Calculated properties

- CF2OS in #14: rVV10 (remark: doubtful) harmonic average of the effective mass of holes over crystal directions 3.027 m0